1. RaSrN4 [C2]: HSE06 theoretical least direct gap 0.87 eV
2. Cu3ZnTe4 [P-43m]: r²SCAN mean Bader charge (Cu) 0.19 e, mean Bader charge (Zn) 0.55 e, mean Bader charge (Te) -0.28 e
3. Pd8PtCu2 [C2/m]: r²SCAN net moment 0.14 μB per atom
4. ThInH [Cmcm]: r²SCAN electrons per atom (filled shells, Th 6d) 2.7, band centre from the Fermi level (filled shells, Th 6d) -2.80 eV, electrons per atom (filled shells, Th 5f) 0.5, band centre from the Fermi level (filled shells, Th 5f) -1.82 eV, electrons per atom (filled shells, In 5s) 1.0, band centre from the Fermi level (filled shells, In 5s) -6.02 eV